Calculated properties

Within DFT (r2SCAN), SnVN<sub>2</sub>F<sub>2</sub> (space group Pm, no. 6) is found to have a largest spin moment on one atom of 0.777 μB.
Within DFT-PBE, W2MoO9 (space group Cmmm) (+1% biaxial strain in the (001) plane) is found to have a longest distance from W to its first shell of neighbours of 1.936 Å and a strain normal to the (001) plane of -0.117 %.
VW3Ge2Si6 (space group Cm) was studied in PET-OMat-S (machine-learned potential), where its volume equals 13.9 Å³/atom.
InBNP (space group P3m1, no. 156) was studied in DFT-PBEsol (remark: without LO-TO splitting), where its highest zone-center phonon frequency equals 928 cm-1.
Within DFT-PBEsol, Si (space group Ia-3) (+3% biaxial strain in the (001) plane) is found to have a lowest optical phonon at the zone centre (negative if imaginary) of 152.1 cm⁻¹.
Within rev-vdW-DF2, FeSbTe4 (space group P2/m) is found to have a density of states within about 0.2 eV of the Fermi level of 0.578 states/eV per atom.
LiVSe<sub>2</sub> (space group R-3m, no. 166) (at 2 GPa) was studied in DFT-PBE, where its density of states at the Fermi level equals 1.395 states/eV per atom, its mean Fermi velocity equals 0.861 10⁵ m/s, its spin polarisation near the Fermi level equals 100 % and its largest spin moment on one atom equals 1.795 μB.
Within DFT-PBEsol, KSrZrNbO6 (space group F-43m) is found to have a computed band gap of 2.35 eV.